DFT results

crystal & space group & case & method & remark & result \\
\hline
W2SSe3 & P3m1 & uniaxial strain ∥ [1-100]: -1.5%, transverse dimensions constant & PBE+D3(BJ) & without LO-TO splitting & top zone-centre optical mode 415 cm^-1 \\
NbMoSe4 & Cm & -0.75% uniaxial strain along [100] & r2SCAN+D3(BJ) & - & longest Nb–neighbour distance in the first coordination sphere 2.589 Å; average Poisson strain 0.054 % \\
Sc2GaAlN4 & Cm & - & PBE & - & calculated bandgap energy 1.0 eV \\
SnTiS2Se2 & P2/m & (100) in-plane biaxial strain of -3% & PBE+D3(BJ) & - & D(E) averaged from about 0.2 eV below to about 0.2 eV above E_F 0.183 states/eV per atom; strain-induced change in total energy 15.07 meV per atom; mean in-plane stress σ_∥ (positive = tensile) -3.947 GPa \\